Within HSE06 hybrid DFT, a W substitutional on Ga in GaP (charge +1, spin 1, about Td symmetry, nucleus: P with 4 Ga at 2.35 to 2.37 Å, 5.94 Å from the atom with the most spin, mean of 12 alike) (remark: the isotropic part lacks core polarization) is found to have a weakest principal phosphorus-31 hyperfine coupling of 2.79 MHz, a median-magnitude eigenvalue of A(³¹P) of 2.95 MHz and a ³¹P HFC Azz (principal value of largest magnitude) of 4.90 MHz.
Within HSE06 hybrid DFT, In on P's site in zinc-blende InP (F-43m) (charge +1, spin 3/2, about Td symmetry, nucleus: P with 4 In at 2.54 to 2.56 Å, 4.24 Å from the atom with the most spin, mean of 12 alike) (remark: the isotropic part lacks core polarization) is found to have a weakest principal phosphorus-31 hyperfine coupling of 12.7 MHz, a median-magnitude eigenvalue of A(³¹P) of 13.2 MHz and a ³¹P HFC Azz (principal value of largest magnitude) of 35.0 MHz.